Simulation summary

According to rSCAN, orthorhombic ordered Ga$_{0.25}$Al$_{0.75}$P$_{0.25}$Sb$_{0.25}$As$_{0.5}$ (Amm2) has a theoretical VBM–CBM gap of 1.00 eV.